## amorphous C45B34Si21 at 2.609 g/cm³
DFT-r2SCAN results
remark: a learned potential made the glass
static k value: 11.5

## amorphous Si70Al30 oxynitride with 32% N
DFT-r2SCAN results
remark: a learned potential made the glass
static k value: 6.63

## amorphous 62Ta₂O₅–38Y₂O₃ (mol%)
DFT-r2SCAN results
remark: a learned potential made the glass
static k value: 19.0

## a-As₄₃Ge₂₂Te₃₅
DFT-r2SCAN results
remark: a learned potential made the glass
static k value: 21.4

## a-As₂₆Ge₂₇S₁₂Se₃₅
DFT-r2SCAN results
remark: a learned potential made the glass
static k value: 10.9

## amorphous Ge36Te42Se22
DFT-r2SCAN results
remark: a learned potential made the glass
static k value: 17.2

## amorphous Al68Zr32 oxide
DFT-r2SCAN results
remark: a learned potential made the glass
static k value: 13.6

## a-Ge₇P₁₂Sb₂₆Se₅₅
DFT-r2SCAN results
remark: a learned potential made the glass
static k value: 21.2